First-principles data

r²SCAN predicts that N at the Σ9 (114)[1-10] symmetric tilt grain boundary in fcc Ir (one solute atom per 1.25 nm²) (remark: this method missed its lab check) has a lowest segregation energy, referenced to an interstitial site in bulk Ir (negative values favour segregation) of -1.55 eV.